Relaxed structures from a DFT study of Al on Pt's site at the 1/2⟨110⟩ 60° dislocation in Pt (Fm-3m)

They can include metastable forms and reference structures, such as a clean host or a free molecule. Learned potentials proposed many of the starting structures, and made any amorphous part.

The defect in the dipole's cell (AlPt629), relaxed in PBEsol with the first 426 atoms held:
630
Lattice="42.2779 0 -0.6929 1.1936 27.1104 0.6847 0 0 8.3149" pbc="T T T"
Pt 24.826 0.915 -0.37
Pt 19.886 1.14 -0.294
Pt 26.504 3.087 -0.287
Pt 14.929 1.365 -0.198
Pt 28.166 5.28 -0.194
Pt 23.306 5.441 -0.23
Pt 25.012 7.633 -0.173
Pt 39.349 7.726 -0.17
Pt 31.406 2.979 -0.138
Pt 41.211 3.319 -0.053
Pt 33.006 5.25 -0.098
Pt 37.839 5.403 -0.083
Pt 29.799 7.508 -0.136
Pt 34.577 7.553 -0.115
Pt 26.667 9.852 -0.117
Pt 36.293 3.096 -0.031
Pt 23.578 12.271 -0.046
Pt 20.491 14.74 0.061
Pt 22.11 16.962 0.119
Pt 6.497 8.136 0.16
Pt 23.827 19.183 0.162
Pt 19.104 19.406 0.208
Pt 20.867 21.591 0.25
Pt 3.283 10.302 0.276
Pt 22.611 23.738 0.27
Pt 24.325 25.874 0.278
Pt 1.832 7.935 0.397
Pt 19.376 26.111 0.375
Pt 3.902 3.552 0.641
Pt 0.425 5.613 0.55
Pt 2.385 1.282 0.67
Pt 5.384 5.79 0.67
Pt 7.409 1.505 0.841
Pt 27.291 0.828 1.023
Pt 22.359 1.022 1.047
Pt 17.409 1.259 1.143
Pt 24.053 3.176 1.091
Pt 12.444 1.446 1.191
Pt 28.954 3.017 1.151
Pt 19.124 3.394 1.151
Pt 9.064 3.68 1.159
Pt 30.59 5.237 1.244
Pt 25.738 5.352 1.16
Pt 20.866 5.542 1.173
Pt 15.929 5.752 1.247
Pt 27.405 7.556 1.227
Pt 22.625 7.728 1.214
Pt 41.734 7.829 1.162
Pt 33.849 3.011 1.324
Pt 14.135 3.605 1.255
Pt 35.419 5.313 1.308
Pt 40.266 5.507 1.277
Pt 10.762 5.854 1.346
Pt 32.19 7.507 1.269
Pt 36.963 7.631 1.253
Pt 17.899 7.949 1.26
Pt 13.284 8.148 1.343
Pt 24.306 9.941 1.27
Pt 19.616 10.17 1.302
Pt 25.925 12.167 1.324
Pt 42.171 1.156 1.377
Pt 38.747 3.204 1.353
Pt 8.763 8.133 1.436
Pt 14.958 10.408 1.369
Pt 21.236 12.392 1.36
Pt 16.558 12.638 1.411
Pt 22.828 14.614 1.423
Pt 2.049 26.11 1.411
Pt 7.009 26.345 1.436
Pt 10.299 10.499 1.458
Pt 11.866 12.784 1.473
Pt 18.149 14.861 1.467
Pt 13.451 15.044 1.499
Pt 8.742 15.061 1.545
Pt 19.773 17.083 1.526
Pt 15.062 17.283 1.539
Pt 10.327 17.362 1.539
Pt 7.154 19.589 1.536
Pt 3.893 21.74 1.505
Pt 8.726 21.892 1.52
Pt 5.439 24.047 1.453
Pt 5.625 10.413 1.583
Pt 7.17 12.741 1.56
Pt 4.032 14.919 1.631
Pt 5.595 17.263 1.58
Pt 21.477 19.298 1.577
Pt 16.719 19.502 1.596
Pt 11.931 19.631 1.558
Pt 23.322 21.483 1.603
Pt 13.566 21.857 1.617
Pt 25.098 23.625 1.606
Pt 10.327 24.161 1.561
Pt 4.186 8.041 1.68
Pt 0.937 10.184 1.742
Pt 2.468 12.557 1.679
Pt 18.426 21.693 1.653
Pt 20.14 23.853 1.695
Pt 15.229 24.049 1.711
Pt 21.849 25.993 1.715
Pt 11.971 26.372 1.709
Pt 16.908 26.219 1.792
Pt 2.878 5.714 1.933
Pt 1.406 3.435 2.005
Pt 4.893 1.414 2.082
Pt 6.46 3.672 2.175
Pt 24.826 0.915 2.402
Pt 19.886 1.14 2.478
Pt 9.943 1.492 2.474
Pt 26.504 3.087 2.484
Pt 21.594 3.28 2.498
Pt 23.306 5.441 2.541
Pt 14.929 1.365 2.573
Pt 31.406 2.979 2.634
Pt 16.637 3.508 2.587
Pt 28.166 5.28 2.577
Pt 18.411 5.65 2.59
Pt 8.079 5.824 2.644
Pt 29.799 7.508 2.636
Pt 25.012 7.633 2.599
Pt 39.349 7.726 2.602
Pt 20.252 7.835 2.617
Pt 36.293 3.096 2.741
Pt 41.211 3.319 2.719
Pt 11.615 3.668 2.662
Pt 33.006 5.25 2.674
Pt 37.839 5.403 2.688
Pt 13.394 5.828 2.683
Pt 34.577 7.553 2.657
Pt 15.576 8.061 2.684
Pt 26.667 9.852 2.654
Pt 21.955 10.049 2.667
Pt 17.285 10.295 2.717
Pt 23.578 12.271 2.726
Pt 11.017 8.177 2.773
Pt 12.629 10.482 2.798
Pt 18.898 12.518 2.77
Pt 14.214 12.732 2.826
Pt 20.491 14.74 2.833
Pt 2.986 23.939 2.84
Pt 4.534 26.236 2.789
Pt 6.497 8.136 2.932
Pt 7.97 10.47 2.898
Pt 9.519 12.784 2.899
Pt 15.803 14.967 2.87
Pt 11.096 15.078 2.904
Pt 22.11 16.962 2.891
Pt 17.423 17.193 2.923
Pt 7.96 17.331 2.938
Pt 12.695 17.344 2.923
Pt 23.827 19.183 2.934
Pt 4.767 19.512 2.939
Pt 9.541 19.634 2.925
Pt 6.312 21.83 2.886
Pt 11.142 21.902 2.95
Pt 7.883 24.131 2.87
Pt 9.486 26.403 2.935
Pt 3.283 10.302 3.048
Pt 4.817 12.664 3.001
Pt 6.387 15.004 2.968
Pt 19.104 19.406 2.98
Pt 14.325 19.58 2.967
Pt 20.867 21.591 3.021
Pt 15.994 21.783 3.035
Pt 22.611 23.738 3.042
Pt 12.779 24.121 3.044
Pt 24.325 25.874 3.05
Pt 17.681 23.958 3.103
Pt 19.376 26.111 3.147
Pt 1.832 7.935 3.169
Pt 14.443 26.308 3.173
Pt 0.425 5.613 3.322
Pt 2.385 1.282 3.441
Pt 3.902 3.552 3.412
Pt 5.385 5.79 3.442
Pt 7.409 1.505 3.613
Pt 27.291 0.828 3.794
Pt 22.359 1.022 3.818
Pt 17.409 1.259 3.915
Pt 28.954 3.017 3.923
Pt 24.053 3.176 3.863
Pt 19.124 3.394 3.923
Pt 9.064 3.68 3.931
Pt 25.738 5.352 3.931
Pt 20.866 5.543 3.944
Pt 41.734 7.829 3.933
Pt 12.444 1.446 3.963
Pt 14.135 3.605 4.027
Pt 30.59 5.237 4.016
Pt 40.266 5.507 4.048
Pt 15.929 5.752 4.018
Pt 32.19 7.507 4.04
Pt 27.405 7.556 3.998
Pt 36.963 7.631 4.025
Pt 22.625 7.728 3.986
Pt 17.9 7.949 4.032
Pt 24.306 9.941 4.042
Pt 42.171 1.156 4.149
Pt 33.849 3.011 4.096
Pt 38.747 3.204 4.125
Pt 35.419 5.313 4.079
Pt 10.763 5.854 4.118
Pt 13.284 8.148 4.114
Pt 19.616 10.17 4.074
Pt 14.958 10.408 4.14
Pt 25.925 12.167 4.095
Pt 21.236 12.392 4.132
Pt 8.763 8.133 4.208
Pt 10.299 10.499 4.23
Pt 16.558 12.638 4.183
Pt 11.866 12.784 4.245
Pt 22.828 14.614 4.195
Pt 18.149 14.861 4.239
Pt 5.439 24.047 4.225
Pt 2.049 26.11 4.182
Pt 7.009 26.345 4.208
Pt 7.17 12.741 4.331
Pt 13.451 15.044 4.271
Pt 8.742 15.061 4.316
Pt 19.773 17.083 4.298
Pt 15.062 17.283 4.311
Pt 10.327 17.362 4.311
Pt 21.477 19.298 4.349
Pt 7.153 19.589 4.308
Pt 11.931 19.631 4.33
Pt 3.893 21.74 4.277
Pt 8.726 21.892 4.292
Pt 10.327 24.161 4.332
Pt 5.625 10.413 4.355
Pt 2.468 12.557 4.45
Pt 4.032 14.919 4.403
Pt 5.595 17.263 4.352
Pt 16.719 19.502 4.367
Pt 23.322 21.483 4.375
Pt 18.426 21.693 4.425
Pt 13.566 21.857 4.389
Pt 25.097 23.625 4.377
Pt 4.186 8.041 4.452
Pt 0.937 10.184 4.514
Pt 20.14 23.853 4.467
Pt 15.229 24.049 4.482
Pt 21.849 25.992 4.487
Pt 11.971 26.372 4.48
Pt 16.908 26.219 4.564
Pt 2.878 5.714 4.705
Pt 1.406 3.435 4.777
Pt 4.894 1.414 4.854
Pt 6.46 3.672 4.947
Pt 24.826 0.915 5.174
Pt 19.886 1.14 5.25
Pt 9.943 1.492 5.246
Pt 14.929 1.365 5.345
Pt 26.504 3.087 5.256
Pt 21.594 3.28 5.27
Pt 28.166 5.28 5.349
Pt 23.306 5.441 5.313
Pt 31.406 2.979 5.406
Pt 16.638 3.508 5.359
Pt 11.615 3.668 5.433
Pt 33.006 5.25 5.445
Pt 18.412 5.65 5.362
Pt 8.079 5.824 5.416
Pt 29.799 7.508 5.408
Pt 25.012 7.633 5.37
Pt 34.577 7.553 5.428
Pt 39.349 7.726 5.373
Pt 20.252 7.835 5.389
Pt 26.667 9.852 5.426
Pt 21.955 10.049 5.439
Pt 36.293 3.096 5.513
Pt 41.211 3.319 5.491
Pt 37.839 5.403 5.46
Pt 13.394 5.828 5.455
Pt 15.576 8.061 5.456
Pt 11.017 8.177 5.545
Pt 17.285 10.295 5.489
Pt 23.578 12.271 5.498
Pt 18.898 12.518 5.542
Pt 12.629 10.482 5.569
Pt 14.214 12.732 5.597
Pt 20.491 14.74 5.604
Pt 15.803 14.967 5.641
Pt 2.986 23.939 5.612
Pt 7.883 24.131 5.642
Pt 4.534 26.236 5.56
Pt 6.497 8.136 5.703
Pt 7.97 10.47 5.67
Pt 9.519 12.784 5.67
Pt 6.387 15.004 5.739
Pt 11.096 15.078 5.675
Pt 22.11 16.962 5.663
Pt 17.423 17.193 5.695
Pt 7.96 17.331 5.71
Pt 12.695 17.344 5.695
Pt 23.827 19.183 5.705
Pt 4.767 19.512 5.711
Pt 9.541 19.634 5.697
Pt 14.325 19.58 5.739
Pt 6.312 21.83 5.658
Pt 11.142 21.902 5.722
Pt 9.486 26.403 5.706
Pt 3.283 10.302 5.819
Pt 4.817 12.664 5.772
Pt 19.104 19.406 5.751
Pt 20.867 21.591 5.793
Pt 15.994 21.783 5.807
Pt 22.61 23.738 5.813
Pt 12.779 24.121 5.815
Pt 24.325 25.874 5.822
Pt 1.832 7.935 5.94
Pt 17.68 23.958 5.875
Pt 19.376 26.111 5.919
Pt 14.443 26.308 5.944
Pt 0.425 5.613 6.093
Pt 2.385 1.282 6.213
Pt 3.902 3.552 6.184
Pt 5.385 5.79 6.213
Pt 7.409 1.505 6.384
Pt 27.291 0.828 6.566
Pt 22.359 1.022 6.59
Pt 24.053 3.176 6.634
Pt 17.409 1.259 6.687
Pt 12.444 1.446 6.735
Pt 28.954 3.017 6.695
Pt 19.124 3.394 6.695
Pt 9.064 3.68 6.702
Pt 25.738 5.352 6.703
Pt 20.866 5.543 6.716
Pt 41.734 7.829 6.705
Pt 14.135 3.605 6.798
Pt 30.59 5.237 6.788
Pt 40.266 5.507 6.82
Pt 15.929 5.752 6.79
Pt 32.19 7.507 6.812
Pt 27.405 7.556 6.77
Pt 36.963 7.631 6.797
Pt 22.625 7.728 6.758
Pt 17.9 7.949 6.803
Pt 24.306 9.941 6.814
Pt 19.616 10.17 6.846
Pt 42.171 1.156 6.921
Pt 33.849 3.011 6.867
Pt 38.747 3.204 6.897
Pt 35.419 5.313 6.851
Pt 10.762 5.854 6.889
Pt 13.284 8.148 6.886
Pt 14.958 10.408 6.912
Pt 25.925 12.167 6.867
Pt 21.236 12.392 6.904
Pt 8.763 8.133 6.98
Pt 10.299 10.499 7.002
Pt 16.558 12.638 6.954
Pt 11.866 12.784 7.017
Pt 22.828 14.614 6.966
Pt 18.149 14.861 7.011
Pt 13.451 15.044 7.042
Pt 3.893 21.74 7.048
Pt 5.439 24.047 6.996
Pt 2.049 26.11 6.954
Pt 7.009 26.345 6.979
Pt 5.625 10.413 7.126
Pt 7.17 12.741 7.103
Pt 8.742 15.061 7.088
Pt 19.773 17.083 7.07
Pt 5.595 17.263 7.123
Pt 15.062 17.283 7.083
Pt 10.327 17.362 7.083
Pt 21.477 19.298 7.12
Pt 16.719 19.502 7.139
Pt 7.153 19.589 7.08
Pt 11.931 19.631 7.101
Pt 23.322 21.483 7.147
Pt 8.726 21.892 7.063
Pt 25.097 23.625 7.149
Pt 10.327 24.161 7.104
Pt 4.186 8.041 7.224
Pt 2.468 12.557 7.222
Pt 4.032 14.919 7.174
Pt 18.426 21.693 7.196
Pt 13.566 21.857 7.16
Pt 20.14 23.853 7.239
Pt 0.937 10.184 7.286
Pt 15.229 24.049 7.254
Pt 21.849 25.992 7.259
Pt 16.908 26.219 7.336
Pt 11.971 26.372 7.252
Pt 1.406 3.435 7.549
Pt 2.878 5.714 7.477
Pt 4.893 1.414 7.625
Pt 6.46 3.672 7.718
Pt 9.943 1.492 8.018
Pt 21.594 3.28 8.042
Pt 16.637 3.508 8.131
Pt 18.411 5.65 8.134
Pt 11.615 3.668 8.205
Pt 8.079 5.824 8.187
Pt 13.393 5.828 8.227
Pt 20.252 7.835 8.16
Pt 15.576 8.061 8.227
Pt 21.955 10.049 8.211
Pt 11.017 8.177 8.317
Pt 17.285 10.295 8.261
Pt 12.629 10.482 8.341
Pt 18.898 12.518 8.314
Pt 4.533 26.236 8.332
Pt 7.97 10.47 8.442
Pt 14.214 12.732 8.369
Pt 9.519 12.784 8.442
Pt 15.803 14.967 8.413
Pt 11.096 15.078 8.447
Pt 6.312 21.83 8.429
Pt 2.986 23.939 8.384
Pt 7.883 24.131 8.414
Pt 4.817 12.664 8.544
Pt 6.387 15.004 8.511
Pt 17.423 17.193 8.467
Pt 7.96 17.331 8.482
Pt 12.695 17.344 8.467
Pt 4.767 19.512 8.483
Pt 9.541 19.634 8.468
Pt 14.325 19.58 8.511
Pt 11.142 21.902 8.493
Pt 9.485 26.403 8.478
Pt 15.994 21.783 8.578
Pt 17.68 23.958 8.647
Pt 12.779 24.121 8.587
Pt 14.443 26.308 8.716
Pt 29.763 0.767 -0.286
Pt 40.86 10.075 -0.265
Pt 42.398 12.444 -0.336
Pt 39.257 14.596 -0.263
Pt 36.135 9.884 -0.161
Pt 37.697 12.233 -0.215
Pt 31.404 9.777 -0.117
Pt 28.277 12.093 -0.077
Pt 32.99 12.085 -0.124
Pt 29.863 14.353 -0.052
Pt 34.559 14.426 -0.143
Pt 34.725 0.795 -0.011
Pt 39.684 1.033 0.011
Pt 25.169 14.496 0.011
Pt 31.432 16.642 -0.037
Pt 32.978 19.006 -0.01
Pt 26.77 16.728 0.054
Pt 28.446 18.988 0.08
Pt 30.971 21.279 0.085
Pt 25.808 21.382 0.176
Pt 27.602 23.531 0.17
Pt 29.291 25.692 0.234
Pt 32.67 23.467 0.268
Pt 34.328 25.631 0.591
Pt 36.333 21.356 0.766
Pt 37.829 23.587 0.788
Pt 42.796 23.823 0.778
Pt 39.346 25.86 0.752
Pt 41.302 21.528 0.865
Pt 39.886 19.209 1.002
Pt 40.049 12.332 1.112
Pt 41.606 14.705 1.057
Pt 38.432 16.859 1.125
Pt 38.499 9.968 1.179
Pt 35.344 12.144 1.221
Pt 36.913 14.475 1.191
Pt 35.232 18.999 1.218
Pt 32.25 0.738 1.264
Pt 29.035 9.793 1.271
Pt 33.771 9.814 1.254
Pt 30.634 12.061 1.289
Pt 32.211 14.359 1.293
Pt 33.756 16.677 1.298
Pt 37.201 0.907 1.405
Pt 27.515 14.404 1.367
Pt 29.097 16.655 1.396
Pt 30.702 18.959 1.44
Pt 24.441 16.838 1.476
Pt 26.155 19.073 1.513
Pt 28.352 21.309 1.512
Pt 33.653 21.311 1.544
Pt 30.123 23.472 1.539
Pt 2.38 19.419 1.585
Pt 26.806 25.77 1.622
Pt 0.869 17.071 1.676
Pt 31.792 25.653 1.723
Pt 35.276 23.467 2.036
Pt 36.844 25.727 2.118
Pt 41.839 25.986 2.122
Pt 40.324 23.705 2.187
Pt 42.278 19.316 2.325
Pt 38.853 21.421 2.258
Pt 42.397 12.443 2.435
Pt 40.786 16.961 2.435
Pt 29.762 0.769 2.486
Pt 40.86 10.075 2.506
Pt 39.258 14.589 2.506
Pt 37.528 19.102 2.488
Pt 36.133 9.877 2.612
Pt 32.989 12.085 2.648
Pt 37.7 12.208 2.559
Pt 34.56 14.405 2.631
Pt 36.1 16.731 2.606
Pt 31.404 9.78 2.654
Pt 28.279 12.093 2.694
Pt 29.863 14.353 2.72
Pt 31.425 16.642 2.738
Pt 34.726 0.796 2.761
Pt 39.685 1.032 2.783
Pt 25.169 14.496 2.782
Pt 26.769 16.726 2.826
Pt 32.984 19.003 2.759
Pt 28.442 18.991 2.861
Pt 30.991 21.285 2.855
Pt 25.81 21.382 2.948
Pt 1.466 21.64 2.911
Pt 27.603 23.531 2.941
Pt 3.23 17.174 3.007
Pt 32.676 23.469 3.035
Pt 29.291 25.693 3.005
Pt 1.678 14.815 3.074
Pt 34.333 25.635 3.365
Pt 36.351 21.337 3.535
Pt 39.349 25.859 3.525
Pt 41.306 21.53 3.638
Pt 37.833 23.584 3.56
Pt 42.797 23.824 3.552
Pt 41.605 14.705 3.828
Pt 39.905 19.209 3.769
Pt 40.049 12.33 3.885
Pt 38.439 16.843 3.904
Pt 32.252 0.737 4.037
Pt 29.035 9.793 4.042
Pt 33.77 9.814 4.027
Pt 38.499 9.967 3.954
Pt 35.343 12.142 3.996
Pt 36.913 14.471 3.954
Pt 30.634 12.061 4.061
Pt 27.514 14.404 4.139
Pt 32.212 14.362 4.067
Pt 33.754 16.683 4.066
Pt 35.229 19.003 4.069
Pt 37.198 0.906 4.177
Pt 29.101 16.656 4.172
Pt 24.441 16.838 4.248
Pt 30.727 18.961 4.199
Pt 26.153 19.072 4.283
Pt 28.349 21.311 4.286
Pt 33.646 21.316 4.307
Pt 30.125 23.474 4.308
Pt 0.867 17.071 4.448
Pt 2.38 19.419 4.356
Pt 26.805 25.77 4.393
Pt 31.792 25.656 4.491
Pt 35.286 23.45 4.812
Pt 36.844 25.722 4.891
Pt 41.839 25.985 4.894
Pt 38.831 21.417 5.033
Pt 40.313 23.7 4.96
Pt 42.274 19.316 5.1
Pt 42.398 12.444 5.207
Pt 40.789 16.965 5.208
Pt 29.763 0.768 5.258
Pt 40.86 10.075 5.279
Pt 37.696 12.229 5.333
Pt 39.258 14.59 5.278
Pt 37.538 19.096 5.258
Pt 31.404 9.777 5.425
Pt 36.134 9.883 5.385
Pt 32.989 12.085 5.419
Pt 34.56 14.422 5.405
Pt 36.093 16.767 5.387
Pt 34.725 0.794 5.533
Pt 28.277 12.092 5.466
Pt 29.862 14.352 5.491
Pt 31.438 16.645 5.511
Pt 39.682 1.03 5.554
Pt 25.17 14.497 5.554
Pt 26.771 16.728 5.598
Pt 28.449 18.99 5.628
Pt 33.032 19.022 5.582
Pt 30.961 21.283 5.625
Pt 25.806 21.382 5.719
Pt 1.464 21.638 5.684
Pt 27.602 23.531 5.713
Pt 1.677 14.815 5.845
Pt 3.229 17.174 5.779
Pt 32.672 23.472 5.801
Pt 29.291 25.692 5.777
Pt 34.332 25.629 6.135
Pt 36.256 21.259 6.311
Pt 37.817 23.572 6.337
Pt 42.794 23.823 6.322
Pt 39.346 25.86 6.295
Pt 41.295 21.529 6.407
Pt 41.605 14.707 6.6
Pt 39.884 19.211 6.552
Pt 38.498 9.974 6.724
Pt 40.049 12.334 6.656
Pt 36.908 14.504 6.73
Pt 38.445 16.852 6.677
Pt 32.251 0.735 6.807
Pt 29.035 9.793 6.814
Pt 33.771 9.814 6.798
Pt 30.631 12.055 6.833
Pt 35.342 12.154 6.767
Pt 32.206 14.35 6.837
Pt 33.769 16.709 6.84
Al 35.23 18.968 6.813
Pt 37.197 0.905 6.949
Pt 27.514 14.404 6.911
Pt 29.103 16.656 6.94
Pt 24.442 16.838 7.019
Pt 30.726 18.957 6.964
Pt 26.152 19.073 7.055
Pt 2.38 19.419 7.129
Pt 28.341 21.309 7.057
Pt 33.58 21.298 7.08
Pt 30.122 23.472 7.081
Pt 0.868 17.072 7.22
Pt 26.806 25.769 7.165
Pt 31.791 25.652 7.265
Pt 35.264 23.443 7.572
Pt 40.317 23.704 7.729
Pt 36.836 25.719 7.661
Pt 41.838 25.985 7.666
Pt 38.837 21.424 7.799
Pt 42.27 19.317 7.869
Pt 40.791 16.966 7.982
Pt 37.468 19.13 7.981
Pt 36.096 16.768 8.135
Pt 1.461 21.638 8.454
Pt 1.678 14.815 8.617
Pt 3.23 17.174 8.55
